* (001) Sb(SO4)F3 surface (space group P212121): r2SCAN meta-GGA adsorption energy of NH3 calculated with the r²SCAN functional -1.92 eV
* (11-20) Ba4RuO6 surface (space group R-3c): r2SCAN meta-GGA adsorption energy of NH3 calculated with the r²SCAN functional -0.75 eV
* (001) ErAgTe2 surface (space group P-421m): r2SCAN meta-GGA adsorption energy of NH3 calculated with the r²SCAN functional -1.26 eV